First-principles data

crystal & space group & theory & calculated electronic band gap Eg with SOC included [eV] \\
\hline
As2 Ba1 Pd2 Pt1 & I4/mmm, No. 139 & HSE06 & 0.00 \\
B2 Fe1 Hf2 & Cmmm, No. 65 & r²SCAN & 0.00 \\
Ba4Bi3InO12 & Im-3m & HSE06 & 0.00 \\
Bi1 Ca1 Pd2 & Pmmn, No. 59 & r²SCAN & 0.00 \\
LaMgInGe2 & P3m1 & HSE06 & 0.00 \\
C2 Hf4 P1 Si1 & P-6m2, No. 187 & r²SCAN & 0.00 \\
rock salt ThN & - & r²SCAN & 0.00 \\
K2 Mo1 Na2 O12 W3 & Amm2, No. 38 & r²SCAN+U & 0.00 \\
In6SnBi & P4/mmm & r²SCAN & 0.00 \\
Ba1 Bi2 Sn2 & R-3m, No. 166 & HSE06 & 0.00 \\
Hf2Te3 & C2/m & HSE06 & 0.00 \\
Sr11Sb10 & I4/mmm & r²SCAN+rVV10 & 0.00 \\
Be13 Yb1 & Fm-3c, No. 226 & r²SCAN & 0.00 \\
Ac1 Ni1 Sb1 & P6_3/mmc, No. 194 & HSE06 & 0.00 \\
In1 Ni1 Pt2 & P4/mmm, No. 123 & r²SCAN & 0.00 \\
Cr1 Ir6 V3 & P2_1/m, No. 11 & r²SCAN & 0.00 \\
Pd6InSb2 & P-62m & r²SCAN & 0.00 \\
F18 In1 Sb3 & P-3c1, No. 165 & HSE06 & 6.15 \\
Ni1 Pt3 V12 & Pmmm, No. 47 & r²SCAN & 0.00 \\
In4BiTe2 & I41/amd & HSE06 & 0.00 \\
Gd1 Sb1 Zr1 & I4/mmm, No. 139 & r²SCAN+rVV10 & 0.00 \\
Bi2 K1 Pb2 Rb1 & Imm2, No. 44 & HSE06 & 0.00 \\
Cu3Au4Al2 & C2/m & r²SCAN & 0.00 \\
Pb1 Se2 Sn1 & P4/mmm, No. 123 & HSE06 & 0.00 \\
Ca2PtGaO6 & P21/c & HSE06 & 0.00 \\
AlTa4Te8 & F-43m & r²SCAN+rVV10 & 0.00 \\
TaAu4 & I4/mmm & r²SCAN & 0.00 \\
Ag2 Au1 Zn2 & Immm, No. 71 & r²SCAN & 0.00 \\
Al4 Au1 Ir1 Sr2 & Amm2, No. 38 & r²SCAN & 0.00 \\
Ni1 S1 Te1 & P3m1, No. 156 & HSE06 & 0.00 \\
Ba2Sr3CaMg2Si4O16 & P3m1 & HSE06 & 6.64 \\
Al1 Ge2 In1 Sr1 & P3m1, No. 156 & HSE06 & 0.00 \\